* NaSr2Ta3O9 (space group P-3m1, No. 164), neutral vacancy on the Ta sublattice (V_Ta) (site 1 of 2), cell size N_atoms = 30: HSEsol density of states N(E) averaged over approximately E_F ± 0.4 eV 0.250 states/eV per atom
* YSc2Cu (space group Cmcm, No. 63): DFT-r2SCAN density of states N(E) averaged over approximately E_F ± 0.4 eV 0.995 states/eV per atom
* Pd4Zn2GaSn (space group P4/mmm, No. 123), neutral Ga-on-Zn antisite defect (Ga_Zn) (14-fold site), cell size N_atoms = 32: r2SCAN+SOC (remark: doubtful: the average over energy may be far from the value at the Fermi level itself, and can even change the other way) density of states N(E) averaged over approximately E_F ± 0.4 eV 0.358 states/eV per atom
* AuF2 (space group Cmce, No. 64): vdW-DF3-opt2 density of states N(E) averaged over approximately E_F ± 0.4 eV 0.437 states/eV per atom